Relaxed structures from a DFT study of the reaction GeH3SiH3(g) + H* → GeH3* + SiH4(g) (exchange with a surface group; the molecule's Ge atom gives one of its own H atoms to the leaving group, and takes the surface's) at a surface Si atom on H-covered Si(110)

They can include metastable forms, forms that only their symmetry keeps from distorting, and reference structures, such as a clean host or a free molecule. Many lattices were held, and may come from another functional. Learned potentials proposed many of the starting structures, and made any amorphous part.

A slab (1 Ge, 30 H and 61 Si atoms), relaxed in r2SCAN+rVV10 with the first 24 atoms held:
92
Lattice="11.5311 0 0 0 10.8716 0 0 0 27.5" pbc="T T F"
H 0 0.499 6
H 3.844 0.499 6
H 7.687 0.499 6
H 1.922 3.578 6
H 5.766 3.578 6
H 9.609 3.578 6
H 0 5.934 6
H 3.844 5.934 6
H 7.687 5.934 6
H 1.922 9.014 6
H 5.766 9.014 6
H 9.609 9.014 6
Si 0 1.359 7.217
Si 3.844 1.359 7.217
Si 7.687 1.359 7.217
Si 1.922 2.718 7.217
Si 5.766 2.718 7.217
Si 9.609 2.718 7.217
Si 0 6.795 7.217
Si 3.844 6.795 7.217
Si 7.687 6.795 7.217
Si 1.922 8.154 7.217
Si 5.766 8.154 7.217
Si 9.609 8.154 7.217
Si 1.922 4.078 9.125
Si 5.766 4.079 9.127
Si 9.61 4.077 9.128
Si 0 5.435 9.128
Si 3.843 5.435 9.128
Si 7.689 5.435 9.128
Si 1.921 9.513 9.129
Si 5.767 9.514 9.127
Si 9.609 9.513 9.129
Si 0 10.87 9.129
Si 3.844 10.869 9.124
Si 7.688 10.87 9.128
Si 0 1.357 11.048
Si 3.845 1.358 11.038
Si 7.687 1.358 11.045
Si 1.922 2.715 11.037
Si 5.766 2.717 11.043
Si 9.609 2.716 11.045
Si 0.001 6.794 11.045
Si 3.845 6.796 11.045
Si 7.688 6.795 11.046
Si 1.922 8.153 11.047
Si 5.767 8.153 11.044
Si 9.611 8.153 11.047
Si 0.002 0.003 12.973
Si 1.924 4.074 12.951
Si 5.765 4.073 12.963
Si 9.61 4.075 12.963
Si 0.001 5.432 12.96
Si 3.844 5.433 12.961
Si 7.687 5.432 12.963
Si 1.922 9.512 12.967
Si 5.766 9.512 12.961
Si 9.612 9.514 12.966
Si 3.844 10.87 12.954
Si 7.688 10.87 12.964
Si 0.004 1.377 14.883
Si 3.848 1.359 14.865
Si 7.69 1.367 14.873
Si 1.931 2.709 14.859
Si 5.766 2.705 14.873
Si 9.609 2.713 14.876
Si 3.843 6.798 14.872
Si 7.685 6.802 14.87
Si 11.53 6.799 14.868
Si 1.921 8.14 14.875
Si 5.763 8.143 14.869
Si 9.609 8.141 14.871
H 1.948 3.611 16.05
H 0.012 0.51 16.102
H 3.842 0.465 16.061
H 7.689 0.494 16.087
H 5.764 3.58 16.085
H 9.598 3.592 16.084
H 3.847 5.923 16.084
H 7.684 5.932 16.085
H 11.526 5.922 16.079
H 1.92 9.011 16.09
H 5.763 9.015 16.083
H 9.612 9.009 16.088
H 3.761 2.338 17.841
H 1.6 5.334 18.104
H 0.192 3.372 18.157
Si 1.251 4.119 18.88
Ge 3.169 2.773 19.18
H 4.249 3.544 19.934
H 2.837 1.515 19.98
H 0.725 4.53 20.205

A slab (1 Ge, 30 H and 61 Si atoms), relaxed in r2SCAN+rVV10 with the first 24 atoms held:
92
Lattice="11.5311 0 0 0 10.8716 0 0 0 27.5" pbc="T T F"
H 0 0.499 6
H 3.844 0.499 6
H 7.687 0.499 6
H 1.922 3.578 6
H 5.766 3.578 6
H 9.609 3.578 6
H 0 5.934 6
H 3.844 5.934 6
H 7.687 5.934 6
H 1.922 9.014 6
H 5.766 9.014 6
H 9.609 9.014 6
Si 0 1.359 7.217
Si 3.844 1.359 7.217
Si 7.687 1.359 7.217
Si 1.922 2.718 7.217
Si 5.766 2.718 7.217
Si 9.609 2.718 7.217
Si 0 6.795 7.217
Si 3.844 6.795 7.217
Si 7.687 6.795 7.217
Si 1.922 8.154 7.217
Si 5.766 8.154 7.217
Si 9.609 8.154 7.217
Si 1.921 4.078 9.127
Si 5.765 4.079 9.125
Si 9.609 4.077 9.129
Si 0 5.435 9.127
Si 3.843 5.435 9.127
Si 7.688 5.435 9.129
Si 1.922 9.513 9.129
Si 5.765 9.514 9.127
Si 9.609 9.513 9.127
Si 0 10.87 9.128
Si 3.843 10.87 9.127
Si 7.688 10.87 9.127
Si 0 1.356 11.047
Si 3.843 1.358 11.045
Si 7.686 1.359 11.043
Si 1.922 2.715 11.041
Si 5.764 2.716 11.039
Si 9.609 2.715 11.045
Si 0.001 6.796 11.042
Si 3.844 6.795 11.043
Si 7.686 6.796 11.046
Si 1.924 8.155 11.049
Si 5.764 8.156 11.046
Si 9.609 8.153 11.044
Si 3.842 0.009 12.972
Si 7.687 0 12.961
Si 1.921 4.076 12.956
Si 5.766 4.072 12.957
Si 9.608 4.075 12.962
Si 3.845 5.431 12.957
Si 7.686 5.434 12.963
Si 11.529 5.433 12.955
Si 1.925 9.51 12.973
Si 5.762 9.517 12.965
Si 9.608 9.514 12.961
Si 0.001 10.868 12.966
Si 3.846 1.378 14.888
Si 7.688 1.366 14.869
Si 11.53 1.368 14.874
Si 1.918 2.713 14.867
Si 5.772 2.714 14.871
Si 9.609 2.709 14.873
Si 3.849 6.793 14.868
Si 7.683 6.801 14.872
Si 11.521 6.801 14.861
Si 1.922 8.13 14.879
Si 5.763 8.145 14.869
Si 9.603 8.145 14.867
H 0.003 0.498 16.09
H 3.839 0.486 16.084
H 7.687 0.494 16.083
H 1.893 3.616 16.059
H 5.806 3.607 16.068
H 9.61 3.581 16.088
H 3.872 5.909 16.074
H 7.683 5.933 16.089
H 11.491 5.915 16.064
H 1.92 8.997 16.097
H 5.761 9.012 16.086
H 9.61 9.012 16.084
H 1.971 5.864 17.656
H 3.868 2.595 17.779
H 0.195 4.514 18.58
H 2.201 3.511 18.679
Ge 4.006 3.75 18.84
Si 1.605 4.955 18.757
H 3.735 2.806 20.073
H 1.782 5.53 20.104

A slab (1 Ge, 30 H and 61 Si atoms), relaxed in r2SCAN+rVV10 with the first 24 atoms held:
92
Lattice="11.5311 0 0 0 10.8716 0 0 0 27.5" pbc="T T F"
H 0 0.499 6
H 3.844 0.499 6
H 7.687 0.499 6
H 1.922 3.578 6
H 5.766 3.578 6
H 9.609 3.578 6
H 0 5.934 6
H 3.844 5.934 6
H 7.687 5.934 6
H 1.922 9.014 6
H 5.766 9.014 6
H 9.609 9.014 6
Si 0 1.359 7.217
Si 3.844 1.359 7.217
Si 7.687 1.359 7.217
Si 1.922 2.718 7.217
Si 5.766 2.718 7.217
Si 9.609 2.718 7.217
Si 0 6.795 7.217
Si 3.844 6.795 7.217
Si 7.687 6.795 7.217
Si 1.922 8.154 7.217
Si 5.766 8.154 7.217
Si 9.609 8.154 7.217
Si 1.921 4.079 9.127
Si 5.767 4.08 9.126
Si 9.609 4.078 9.127
Si -0.001 5.435 9.128
Si 3.844 5.435 9.125
Si 7.688 5.436 9.128
Si 1.921 9.513 9.127
Si 5.767 9.515 9.128
Si 9.609 9.512 9.13
Si -0.001 10.87 9.128
Si 3.843 10.869 9.124
Si 7.689 10.87 9.128
Si 3.842 1.359 11.038
Si 7.69 1.357 11.047
Si 11.53 1.358 11.044
Si 1.92 2.717 11.043
Si 5.767 2.711 11.039
Si 9.609 2.718 11.044
Si 3.847 6.798 11.038
Si 7.686 6.795 11.047
Si 11.53 6.795 11.045
Si 1.921 8.151 11.042
Si 5.768 8.158 11.048
Si 9.608 8.154 11.049
Si 7.69 0.009 12.975
Si 1.921 4.079 12.959
Si 5.764 4.078 12.954
Si 9.611 4.077 12.961
Si 0 5.439 12.965
Si 3.842 5.438 12.952
Si 7.689 5.435 12.967
Si 1.919 9.509 12.959
Si 5.769 9.517 12.97
Si 9.609 9.512 12.97
Si 0 10.87 12.962
Si 3.841 10.868 12.95
Si 5.753 2.671 14.846
Si 3.821 1.356 14.865
Si 7.7 1.382 14.897
Si 11.53 1.365 14.87
Si 1.915 2.716 14.872
Si 9.62 2.723 14.878
Si 0.001 6.803 14.878
Si 3.841 6.805 14.859
Si 7.685 6.803 14.876
Si 1.921 8.147 14.871
Si 5.763 8.144 14.877
Si 9.609 8.143 14.879
H 5.535 3.907 15.879
H 0.002 0.497 16.086
H 3.836 0.478 16.07
H 7.675 0.516 16.11
H 1.925 3.584 16.088
H 9.652 3.602 16.084
H 0.006 5.925 16.087
H 3.841 5.913 16.055
H 7.685 5.926 16.087
H 1.931 9.027 16.078
H 5.758 9.013 16.092
H 9.607 9.016 16.092
H 7.363 3.356 17.275
H 5.41 2.163 17.471
Ge 5.844 3.684 17.564
H 2.341 5.352 18.221
H 3.686 7.367 18.331
H 1.276 7.505 18.482
Si 2.466 6.694 18.837
H 2.546 6.562 20.31

A slab (1 Ge, 30 H and 61 Si atoms), relaxed in r2SCAN+rVV10 with the first 24 atoms held:
92
Lattice="11.5311 0 0 0 10.8716 0 0 0 27.5" pbc="T T F"
H 0 0.499 6
H 3.844 0.499 6
H 7.687 0.499 6
H 1.922 3.578 6
H 5.766 3.578 6
H 9.609 3.578 6
H 0 5.934 6
H 3.844 5.934 6
H 7.687 5.934 6
H 1.922 9.014 6
H 5.766 9.014 6
H 9.609 9.014 6
Si 0 1.359 7.217
Si 3.844 1.359 7.217
Si 7.687 1.359 7.217
Si 1.922 2.718 7.217
Si 5.766 2.718 7.217
Si 9.609 2.718 7.217
Si 0 6.795 7.217
Si 3.844 6.795 7.217
Si 7.687 6.795 7.217
Si 1.922 8.154 7.217
Si 5.766 8.154 7.217
Si 9.609 8.154 7.217
Si -0.001 -0.001 9.127
Si 3.845 0.001 9.128
Si 7.687 0.001 9.128
Si 1.922 4.077 9.127
Si 5.766 4.076 9.135
Si 9.608 4.078 9.126
Si 0 5.431 9.125
Si 3.844 5.432 9.124
Si 7.687 5.434 9.127
Si 1.922 9.515 9.126
Si 5.766 9.515 9.127
Si 9.609 9.514 9.128
Si 3.846 1.363 11.045
Si 7.686 1.36 11.046
Si 11.529 1.364 11.041
Si 1.922 2.718 11.045
Si 9.607 2.72 11.043
Si 0.002 6.79 11.04
Si 3.845 6.794 11.036
Si 7.688 6.795 11.043
Si 1.921 8.15 11.037
Si 9.614 8.148 11.041
Si 5.766 8.151 11.043
Si 5.766 2.724 11.066
Si 1.914 9.518 12.946
Si 7.692 10.854 12.949
Si 11.529 0.006 12.956
Si 1.922 4.077 12.964
Si 5.768 4.093 12.993
Si 9.611 4.078 12.963
Si 0.001 5.437 12.963
Si 3.839 5.441 12.957
Si 7.693 5.443 12.967
Si 5.763 9.506 12.962
Si 9.617 9.507 12.956
Si 3.842 10.865 12.953
Si 7.69 1.35 14.848
Si 0.003 1.367 14.869
Si 3.851 1.359 14.857
Si 1.93 2.705 14.87
Si 5.773 2.697 14.891
Si 9.608 2.702 14.865
Si 3.821 6.823 14.851
Si 7.689 6.817 14.87
Si 11.528 6.807 14.87
Si 5.757 8.144 14.877
Si 1.907 8.166 14.858
Si 9.611 8.154 14.872
H 0.002 0.493 16.082
H 3.856 0.495 16.077
H 7.684 0.493 16.074
H 1.94 3.574 16.087
H 9.609 3.572 16.081
H 0.004 5.928 16.079
H 3.775 5.941 16.05
H 7.707 5.943 16.083
H 1.915 9.047 16.065
H 5.753 9.018 16.089
H 9.615 9.03 16.083
Ge 5.912 3.608 17.092
H 5.163 4.91 17.354
H 7.378 3.805 17.477
H 5.337 2.528 18.013
H 2.16 5.387 18.223
H 3.421 7.449 18.384
H 1.002 7.506 18.364
Si 2.191 6.745 18.816
H 2.175 6.64 20.294

A slab (1 Ge, 30 H and 61 Si atoms), relaxed in r2SCAN+rVV10 with the first 24 atoms held:
92
Lattice="11.5311 0 0 0 10.8716 0 0 0 27.5" pbc="T T F"
H 0 0.499 6
H 3.844 0.499 6
H 7.687 0.499 6
H 1.922 3.578 6
H 5.766 3.578 6
H 9.609 3.578 6
H 0 5.934 6
H 3.844 5.934 6
H 7.687 5.934 6
H 1.922 9.014 6
H 5.766 9.014 6
H 9.609 9.014 6
Si 0 1.359 7.217
Si 3.844 1.359 7.217
Si 7.687 1.359 7.217
Si 1.922 2.718 7.217
Si 5.766 2.718 7.217
Si 9.609 2.718 7.217
Si 0 6.795 7.217
Si 3.844 6.795 7.217
Si 7.687 6.795 7.217
Si 1.922 8.154 7.217
Si 5.766 8.154 7.217
Si 9.609 8.154 7.217
Si 0.001 -0.001 9.129
Si 3.843 -0.001 9.128
Si 7.689 -0.001 9.128
Si 1.922 4.077 9.129
Si 5.766 4.078 9.127
Si 9.61 4.077 9.128
Si 0.001 5.435 9.128
Si 3.844 5.434 9.127
Si 7.689 5.434 9.126
Si 1.922 9.514 9.128
Si 5.766 9.515 9.126
Si 9.61 9.514 9.129
Si 0 1.357 11.047
Si 3.845 1.359 11.046
Si 7.688 1.357 11.048
Si 1.922 2.716 11.046
Si 5.767 2.717 11.045
Si 9.609 2.716 11.044
Si 0 6.796 11.045
Si 3.845 6.796 11.043
Si 7.687 6.798 11.039
Si 1.923 8.154 11.046
Si 5.766 8.155 11.043
Si 9.609 8.154 11.047
Si 3.845 0.001 12.966
Si 7.688 0 12.97
Si 1.922 4.077 12.963
Si 5.766 4.078 12.961
Si 9.61 4.078 12.96
Si 0 5.436 12.962
Si 3.844 5.436 12.959
Si 7.687 5.436 12.953
Si 1.922 9.513 12.965
Si 5.765 9.511 12.964
Si 9.609 9.511 12.97
Si 0 10.87 12.967
Si 0.001 1.371 14.872
Si 3.847 1.373 14.873
Si 7.688 1.373 14.877
Si 1.923 2.711 14.873
Si 5.767 2.716 14.873
Si 9.612 2.713 14.87
Si 0.002 6.8 14.874
Si 3.841 6.799 14.87
Si 7.686 6.803 14.861
Si 1.922 8.143 14.872
Si 5.762 8.141 14.873
Si 9.61 8.14 14.879
H 3.847 0.502 16.087
H 7.688 0.503 16.093
H 11.527 0.503 16.089
H 1.921 3.584 16.087
H 5.766 3.595 16.084
H 9.62 3.592 16.078
H 0.008 5.922 16.083
H 3.832 5.919 16.077
H 7.685 5.902 16.056
H 1.923 9.014 16.087
H 5.762 9.021 16.081
H 9.605 9.009 16.095
H 5.681 6.456 17.918
H 9.648 5.474 18.052
H 7.43 8.084 18.247
H 7.864 3.799 18.374
Si 6.811 6.851 18.795
Ge 8.427 5.119 18.9
H 6.281 7.142 20.15
H 8.903 4.891 20.334

A slab (1 Ge, 30 H and 61 Si atoms), relaxed in r2SCAN+rVV10 with the first 24 atoms held:
92
Lattice="11.5311 0 0 0 10.8716 0 0 0 27.5" pbc="T T F"
H 0 0.499 6
H 3.844 0.499 6
H 7.687 0.499 6
H 1.922 3.578 6
H 5.766 3.578 6
H 9.609 3.578 6
H 0 5.934 6
H 3.844 5.934 6
H 7.687 5.934 6
H 1.922 9.014 6
H 5.766 9.014 6
H 9.609 9.014 6
Si 0 1.359 7.217
Si 3.844 1.359 7.217
Si 7.687 1.359 7.217
Si 1.922 2.718 7.217
Si 5.766 2.718 7.217
Si 9.609 2.718 7.217
Si 0 6.795 7.217
Si 3.844 6.795 7.217
Si 7.687 6.795 7.217
Si 1.922 8.154 7.217
Si 5.766 8.154 7.217
Si 9.609 8.154 7.217
Si 1.921 4.078 9.126
Si 5.764 4.078 9.129
Si 9.608 4.078 9.128
Si -0.001 5.435 9.127
Si 3.842 5.435 9.128
Si 7.686 5.435 9.128
Si 1.921 9.513 9.129
Si 5.764 9.514 9.127
Si 9.608 9.513 9.128
Si -0.001 10.869 9.127
Si 3.842 10.87 9.127
Si 7.687 10.87 9.126
Si 3.842 1.36 11.044
Si 7.685 1.36 11.04
Si 11.529 1.359 11.043
Si 1.92 2.717 11.04
Si 5.763 2.718 11.047
Si 9.607 2.718 11.044
Si 3.843 6.793 11.046
Si 7.683 6.794 11.047
Si 11.53 6.795 11.044
Si 1.921 8.152 11.046
Si 5.761 8.154 11.045
Si 9.606 8.15 11.043
Si 3.838 0.003 12.963
Si 1.917 4.077 12.956
Si 5.763 4.071 12.972
Si 9.607 4.079 12.962
Si 3.841 5.431 12.965
Si 7.683 5.435 12.967
Si 11.528 5.437 12.962
Si 1.918 9.513 12.964
Si 5.76 9.514 12.963
Si 9.606 9.511 12.959
Si 7.685 10.868 12.953
Si 11.527 10.87 12.96
Si 3.833 1.371 14.874
Si 7.694 1.357 14.862
Si 11.527 1.366 14.868
Si 1.911 2.714 14.864
Si 5.769 2.695 14.882
Si 9.607 2.709 14.867
Si 3.838 6.802 14.872
Si 7.681 6.806 14.873
Si 11.525 6.805 14.87
Si 1.916 8.144 14.872
Si 5.758 8.146 14.87
Si 9.603 8.146 14.87
H 0 0.498 16.084
H 3.817 0.484 16.077
H 7.72 0.47 16.063
H 1.894 3.602 16.064
H 5.782 3.569 16.095
H 9.601 3.577 16.085
H 3.84 5.93 16.087
H 7.68 5.936 16.089
H 11.524 5.933 16.084
H 1.916 9.017 16.086
H 5.756 9.021 16.083
H 9.605 9.02 16.083
H 5.912 0.714 17.742
H 3.673 3.763 17.917
H 2.476 1.664 18.44
Ge 3.599 2.595 18.897
Si 5.666 1.456 19.002
H 6.767 2.431 19.206
H 5.662 0.493 20.13
H 3.223 3.154 20.267

A slab (1 Ge, 30 H and 61 Si atoms), relaxed in r2SCAN+rVV10 with the first 24 atoms held:
92
Lattice="11.5311 0 0 0 10.8716 0 0 0 27.5" pbc="T T F"
H 0 0.499 6
H 3.844 0.499 6
H 7.687 0.499 6
H 1.922 3.578 6
H 5.766 3.578 6
H 9.609 3.578 6
H 0 5.934 6
H 3.844 5.934 6
H 7.687 5.934 6
H 1.922 9.014 6
H 5.766 9.014 6
H 9.609 9.014 6
Si 0 1.359 7.217
Si 3.844 1.359 7.217
Si 7.687 1.359 7.217
Si 1.922 2.718 7.217
Si 5.766 2.718 7.217
Si 9.609 2.718 7.217
Si 0 6.795 7.217
Si 3.844 6.795 7.217
Si 7.687 6.795 7.217
Si 1.922 8.154 7.217
Si 5.766 8.154 7.217
Si 9.609 8.154 7.217
Si 1.922 4.078 9.129
Si 5.766 4.08 9.124
Si 9.61 4.078 9.128
Si 0 5.435 9.129
Si 3.843 5.435 9.128
Si 7.689 5.435 9.127
Si 1.922 9.513 9.128
Si 5.766 9.515 9.127
Si 9.61 9.513 9.128
Si 0 10.87 9.128
Si 3.843 10.87 9.127
Si 7.688 10.87 9.128
Si 0 1.357 11.045
Si 3.844 1.358 11.044
Si 7.688 1.359 11.046
Si 1.922 2.716 11.045
Si 5.765 2.716 11.037
Si 9.609 2.716 11.043
Si 0 6.796 11.046
Si 3.844 6.797 11.044
Si 7.688 6.796 11.044
Si 1.922 8.154 11.045
Si 5.767 8.156 11.045
Si 9.609 8.155 11.047
Si 5.765 4.077 12.949
Si 7.688 0.008 12.971
Si 1.922 4.077 12.963
Si 9.611 4.076 12.959
Si 0 5.436 12.963
Si 3.844 5.435 12.96
Si 7.688 5.434 12.959
Si 1.923 9.511 12.964
Si 5.768 9.515 12.965
Si 9.607 9.514 12.968
Si 0.001 10.869 12.965
Si 3.844 10.87 12.963
Si 0.002 1.369 14.87
Si 3.845 1.368 14.87
Si 7.687 1.381 14.882
Si 1.923 2.709 14.872
Si 5.761 2.717 14.86
Si 9.615 2.715 14.871
Si -0.001 6.803 14.872
Si 3.846 6.8 14.87
Si 7.687 6.797 14.871
Si 1.924 8.141 14.872
Si 5.767 8.141 14.869
Si 9.607 8.142 14.874
H 0.001 0.497 16.084
H 3.85 0.498 16.086
H 7.685 0.507 16.094
H 1.924 3.581 16.086
H 5.74 3.615 16.053
H 9.633 3.597 16.078
H 3.852 5.928 16.084
H 7.684 5.922 16.083
H 11.528 5.93 16.086
H 1.925 9.013 16.087
H 5.767 9.01 16.085
H 9.604 9.011 16.09
H 7.805 3.133 17.846
H 5.848 1.672 18.216
Ge 6.655 2.828 18.806
H 5.75 4.057 18.862
H 8.367 1.084 20.855
Si 7.493 2.278 20.944
H 8.284 3.412 21.48
H 6.378 1.988 21.877

A slab (1 Ge, 26 H and 60 Si atoms), relaxed in r2SCAN+rVV10 with the first 24 atoms held:
87
Lattice="11.5311 0 0 0 10.8716 0 0 0 27.5" pbc="T T F"
H 0 0.499 6
H 3.844 0.499 6
H 7.687 0.499 6
H 1.922 3.578 6
H 5.766 3.578 6
H 9.609 3.578 6
H 0 5.934 6
H 3.844 5.934 6
H 7.687 5.934 6
H 1.922 9.014 6
H 5.766 9.014 6
H 9.609 9.014 6
Si 0 1.359 7.217
Si 3.844 1.359 7.217
Si 7.687 1.359 7.217
Si 1.922 2.718 7.217
Si 5.766 2.718 7.217
Si 9.609 2.718 7.217
Si 0 6.795 7.217
Si 3.844 6.795 7.217
Si 7.687 6.795 7.217
Si 1.922 8.154 7.217
Si 5.766 8.154 7.217
Si 9.609 8.154 7.217
Si 3.844 0.001 9.127
Si 7.686 0 9.126
Si 1.923 4.078 9.126
Si 5.766 4.075 9.136
Si 9.607 4.078 9.125
Si 0 5.431 9.125
Si 3.844 5.432 9.125
Si 7.686 5.433 9.126
Si 1.922 9.514 9.126
Si 5.765 9.514 9.127
Si 9.608 9.513 9.128
Si -0.001 10.87 9.127
Si 3.845 1.363 11.043
Si 7.684 1.361 11.043
Si 11.528 1.365 11.038
Si 1.921 2.719 11.044
Si 9.606 2.72 11.041
Si 0.001 6.788 11.04
Si 3.844 6.791 11.04
Si 7.686 6.792 11.043
Si 1.92 8.148 11.038
Si 5.765 8.149 11.041
Si 9.612 8.145 11.039
Si 5.765 2.724 11.067
Si 1.913 9.521 12.943
Si 7.692 10.854 12.944
Si 11.527 0.006 12.952
Si 1.921 4.075 12.965
Si 5.767 4.089 12.999
Si 9.609 4.076 12.961
Si 0 5.434 12.963
Si 3.839 5.439 12.965
Si 7.691 5.44 12.967
Si 5.763 9.507 12.957
Si 9.615 9.507 12.951
Si 3.841 10.865 12.95
Si 7.689 1.345 14.845
Si 0.001 1.365 14.866
Si 3.85 1.356 14.858
Si 1.929 2.701 14.87
Si 5.774 2.693 14.897
Si 9.606 2.699 14.862
Si 3.816 6.829 14.855
Si 7.686 6.817 14.868
Si 11.527 6.81 14.866
Si 5.755 8.146 14.871
Si 1.903 8.171 14.853
Si 9.609 8.153 14.867
H 3.851 0.487 16.074
H 7.688 0.485 16.069
H 11.529 0.489 16.076
H 1.938 3.57 16.087
H 9.607 3.571 16.075
H 0.008 5.944 16.084
H 7.703 5.945 16.081
H 3.763 5.968 16.071
H 1.905 9.042 16.068
H 5.758 9.023 16.081
H 9.614 9.03 16.078
Ge 5.918 3.605 17.098
H 5.186 4.919 17.341
H 7.385 3.789 17.487
H 5.319 2.541 18.023
